Calculated properties

At the r²SCAN level, an O atom (neighbours Ga at 1.85 Å (which has 4 O), Zn at 1.94 Å (4 O), Zn at 1.99 Å (4 O); 2.36 Å from the defect) at an O vacancy (charge +2; the missing O was bonded to 1 Ga and 2 Zn; nearest metals Zn at 2.0 Å, Zn at 2.7 Å, Ga at 2.7 Å, Zn at 2.8 Å and Zn at 3.0 Å) in amorphous Ga-Zn-O with Ga:Zn = 1:5 (remark: such values missed their lab check; a learned potential made the glass; includes a lasting rearrangement of the glass) shows a quadrupole coupling C_Q of ¹⁷O of 5.46 MHz and a field-gradient asymmetry η of 0.46.
According to HSE06 on r2SCAN geometries, an O atom (bonded to 2 In and 1 Ga; 3.00 Å from the defect) at an O vacancy (charge +2; the missing O was bonded to 1 In and 2 Ga; nearest metals Ga at 2.4 Å, In at 2.5 Å, Ga at 2.5 Å, Zn at 2.9 Å and Zn at 3.3 Å) in amorphous In-Ga-Zn oxide (In:Ga:Zn = 1:3:2) (remark: such values missed their lab check; a learned potential made the glass) has a quadrupole coupling C_Q of ¹⁷O of 6.24 MHz.
According to HSE06 on r2SCAN geometries, an O atom (bonded to 2 In and 2 Zn; 3.70 Å from the defect) at interstitial H (charge +1; as a hydroxyl; nearest metals Zn at 2.4 Å, Zn at 2.5 Å, Zn at 2.5 Å, Zn at 2.7 Å and In at 3.2 Å) in amorphous indium gallium zinc oxide with an atomic ratio of In:Ga:Zn = 1:1:4 (remark: such values missed their lab check; a learned potential made the glass) has a quadrupole coupling C_Q of ¹⁷O of -2.93 MHz.
According to HSE06 on r2SCAN geometries, an O atom (of a hydroxyl; neighbours In at 2.11 Å (which has 5 O), Ga at 2.15 Å (5 O), In at 2.33 Å (6 O); H at 0.982 Å; 0.98 Å from the defect) at interstitial H (charge -1; as a hydroxyl; nearest metals Ga at 2.4 Å, Ga at 2.5 Å, In at 2.6 Å, In at 2.9 Å and Ga at 3.3 Å) in amorphous In-Ga-Zn oxide (In:Ga:Zn = 3:2:1) (remark: such values missed their lab check; a learned potential made the glass; metals trap two of the electrons, and in HSE06 such forms are almost never as stable as charge +1) has a quadrupole coupling C_Q of ¹⁷O of -5.73 MHz and a field-gradient asymmetry η of 0.64.
At the LAK on r2SCAN geometries level, an O atom (bonded to 3 Ga; 3.91 Å from the defect) at interstitial H (charge +1; as a hydroxyl; nearest metals Ga at 2.4 Å, Ga at 2.4 Å, Ga at 2.6 Å, Ga at 2.7 Å and Ga at 3.4 Å) in Ga2O3 (amorphous) (remark: such values missed their lab check; a learned potential made the glass) shows a quadrupole coupling C_Q of ¹⁷O of 5.20 MHz.
At the r²SCAN level, an O atom (bonded to 2 In and 2 Zn; 3.50 Å from the defect) at an O vacancy (charge 0; the missing O was bonded to 3 In and 1 Zn; nearest metals In at 1.8 Å, In at 2.0 Å, Zn at 2.5 Å, In at 2.7 Å and In at 3.5 Å) in amorphous In-Zn-O with In:Zn = 1:3 (remark: such values missed their lab check; a learned potential made the glass; it may ionize in a larger cell) shows a quadrupole coupling C_Q of ¹⁷O of -1.60 MHz and a field-gradient asymmetry η of 0.64.
At the r²SCAN level, an O atom (bonded to 2 In, 1 Ga and 1 Zn; 3.14 Å from the defect) at interstitial H (charge -1; as a hydroxyl; nearest metals Zn at 2.3 Å, In at 2.6 Å, In at 2.6 Å, Zn at 2.9 Å and In at 3.0 Å) in amorphous indium gallium zinc oxide with an atomic ratio of In:Ga:Zn = 4:1:1 (remark: such values missed their lab check; a learned potential made the glass; it may ionize in a larger cell; metals trap two of the electrons, and in HSE06 such forms are almost never as stable as charge +1) shows a quadrupole coupling C_Q of ¹⁷O of -1.54 MHz and a field-gradient asymmetry η of 0.31.
At the r²SCAN level, an O atom (bonded to 2 In, 1 Ga and 1 Zn; 3.79 Å from the defect) at interstitial H (charge +1; as a hydroxyl; nearest metals In at 2.5 Å, Ga at 2.6 Å, In at 2.7 Å, In at 2.7 Å and In at 2.7 Å) in amorphous indium gallium zinc oxide with an atomic ratio of In:Ga:Zn = 3:1:1 (remark: such values missed their lab check; a learned potential made the glass) shows a quadrupole coupling C_Q of ¹⁷O of -4.16 MHz and a field-gradient asymmetry η of 0.42.